With MACE-MPA-0 (machine-learned potential), we obtain for Zn substituting for Li in LiCl (F-43m) (1 in 27) a substitution energy of 2.29 eV.
Calculations on Li2GeSO2 (Cc) with SG4 (remark: doubtful: it includes the strain energy of another functional's geometry) yield an energy of mixing from Li2GeO3 and Li2GeS3 in the Imm2 structure of 96.38 meV/atom.
Calculations on the (100) face of ZnTe (P4_2/mnm) (7.4 Å film) with HSE06 yield an ionization energy of 5.67 eV. Measurements on ZnTe (F-43m) find an ionisation energy of 5.79 eV.
With MACE-MPA-0 (machine-learned potential), we obtain for Sb at the Te position (7-fold site) in PtNaKTe2 (Cmc2_1) (1 in 12) a substitution energy of 0.95 eV.
Calculations on a nanosheet of MoSSe (Pnnm) (1 layer) with HISS+SOC yield a mean electron effective mass of 0.36 m_e.
With HSE06, we obtain for Se at the O position (4-fold site) in VBiMg2O6 (Cmcm) (1 in 24) a substitution energy of 3.96 eV.
With r2SCAN+D3(BJ), we obtain for a nanosheet of MgI2 (P3m1) (4 layers) an ionization energy of 6.72 eV.
With HSEsol, we obtain for IrRuSrO6 (P312) (remark: doubtful) a computed widest gap near the Fermi level of 1.429 eV, a computed gap between filled and empty levels of 1.429 eV and a largest spin moment on one atom of 1.948 μB.
Calculations on Cd at the Zn position in Zn2AuMg (I4/mmm) (1 in 16) with vdW-DF-cx (remark: doubtful: it includes the strain energy of another functional's geometry) yield a substitution energy of 0.25 eV.
Calculations on Al5AsTe2Se2 (Immm) with r2SCAN yield a volume of 21.9 Å³/atom.
Calculations on AuCo2Hf2 (P4/mbm) with PBEsol yield a volume of 15.4 Å³/atom.
With r2SCAN, we obtain for Cu at the Ag position in AgLa3Mg2 (P4/mmm) (1 in 4) a substitution energy of 0.40 eV.
With r2SCAN+rVV10, we obtain for the (100) face of Ti3ZrN4 (I4/mmm) (8.6 Å film) a density of states within about 0.2 eV of the Fermi level of 0.480 states/eV per atom.
Calculations on the (100) face of AlGaAu2Ca (I-4m2) (6.2 Å film) with HSE06 yield a computed band gap of 0.00 eV.
With PET-MAD-S 1.6 (machine-learned potential), we obtain for InSrP (P4/nmm) an elastic constant C44 of 20.29 GPa, a Poisson's ratio (Hill average) of 0.234, a longitudinal speed of sound in a polycrystal of 4.010 km/s, a transverse speed of sound in a polycrystal of 2.362 km/s and an elastic Debye temperature of 253.1 K.
With HSE06, we obtain for the (100) surface of V2AgO6 (P-1) (13.8 Å film) a computed band gap of 1.57 eV.
With PBEsol, we obtain for the (100) surface of Cd5SSe4 (I-4) (14.3 Å film) an ionization energy of 5.58 eV.
With PBEsol, we obtain for a (001) surface slab of Ag4Au (about 10 Å thick ({100} on the underlying cubic axes), with Li for the outermost Ag) a density of states within about 0.2 eV of the Fermi level of 0.355 states/eV per atom.
With B3PW91, we obtain for Pd at the Si position (site 1 of 4) in 8H-SiC (3.12% Pd) (remark: doubtful: a hybrid seldom loses a moment, so this one has probably kept a false state from its start) a computed widest gap near the Fermi level of 0.930 eV, a computed gap between filled and empty levels of 0.930 eV, a net spin moment of the cell of 0.000 μB and a largest spin moment on one atom of 0.000 μB. In experiments on undoped SiC (8H, P63mc), the band gap is 2.86 eV (indirect, exciton gap).
Calculations on YLa2Sb2 (P4/mbm) with HSE06 (remark: doubtful: it includes the strain energy of another functional's geometry) yield a formation energy of -1.25 eV/atom.
With r2SCAN+D3(BJ)-ATM, we obtain for the neutral Te vacancy (site 9 of 10) in Zn8CdMgTe10 (P1) (40-atom cell, from the pure elements) a formation energy of 3.40 eV.
Calculations on S at the P position (8-fold site) in ZrNiP2 (P4/nmm) (1 in 16) with PBEsol yield a density of states within about 0.4 eV of the Fermi level of 0.486 states/eV per atom.
Calculations on W at the Sc position in Al9Sc2Mg (P4/mmm) (1 in 8) with LDA (remark: doubtful: it includes the strain energy of another functional's geometry) yield a substitution energy of 2.17 eV.
With HSE06, we obtain for the (001) face of In2CuAu8 (Immm) (17.7 Å film) a work function of 4.46 eV.
With r2SCAN, we obtain for the (10-10) face of AlCu3Nb2 (P6_3/mmc) (12.8 Å film) a net magnetic moment of 0.17 μB/atom.
With HSE06, we obtain for the (100) face of AuPt2 (I4/mmm) (5.6 Å film) a density of states within about 0.2 eV of the Fermi level of 0.937 states/eV per atom.
Calculations on the (001) face of HfCdF6 (Fm-3m) (12.6 Å film) with optPBE-vdW yield an electron affinity of 4.73 eV.
Calculations on MgCaO4 (P2_1/c) with DD-PBE0 yield a computed band gap of 7.30 eV.
With HSE06, we obtain for the (001) face of AlNi4 (I4/m) (7.1 Å film) a density of states within about 0.2 eV of the Fermi level of 0.610 states/eV per atom.
Calculations on the (001) face of Al6CuNi2Rh3 (C2/m) (6.2 Å film) with PBEsol yield a computed band gap of 0.00 eV.
Calculations on GaAl3Zn4Ag4Te12 (P1) with PBEsol yield a formation energy of -0.30 eV/atom.
With PET-MAD-S 1.6 (machine-learned potential), we obtain for Fr2MgSe2 (Ibam) a highest zone-centre vibration of the computed cell of 316.6 cm⁻¹.